{"formula": "SnO(SeO₃)", "sg": "Ima2, #46", "xc": "hybrid DFT (HSE06)", "calculated band gap [eV]": 3.7}
{"formula": "VZnGa", "sg": "P4/nmm, #129", "xc": "DFT (r2SCAN)", "absorption of a small sphere in water (400 to 700 nm) [μm²/μm³]": 7.2, "absorption of a small sphere in water (700 to 1350 nm) [μm²/μm³]": 2.6}
{"formula": "Mg₄Cu₂In₅", "sg": "P2/m, #10", "xc": "DFT (r2SCAN)", "interband ε2 (3 eV)": 7.1, "interband ε2 (5 eV)": 2.0}
{"formula": "Ag₇RhF₁₂", "sg": "R3̄, #148", "xc": "DFT (r2SCAN)", "density [g/cm³]": 6.06}